Calculated properties

- Fe2PtO in C2: r²SCAN average Bader charge of Fe 1.10 e, average Bader charge of Pt -0.95 e, average Bader charge of O -1.25 e
- barium cobaltite in C2: r2SCAN+U density of states effective mass for electrons 5.3 m_e, Nc at room temperature 3e+20 per cm³, spacing of the two lowest conduction bands in the spin channel of the CBM 0.01 eV, spin splitting between the conduction band edges 0.45 eV, hole effective mass 5.0 m_e, hole density-of-states effective mass 2.7 m_e